DFT results

When La$_4$Ag$_3$Zn$_2$ (space group P-3m1, No. 164) is calculated with r2SCAN, the plasma energy is 3.06 eV, the v$_F$,rms is 3.53 ×10⁵ m/s, the bulk resistivity × electron mean free path is 19.8 ×10⁻¹⁶ Ω m², the minimum plasma frequency is 2.54 eV, the highest plasma frequency ω$_p$ in any direction is 3.28 eV and the electrical resistivity times electron mean free path (ρ·λ) for transport along the best axis is 17.4 ×10⁻¹⁶ Ω m².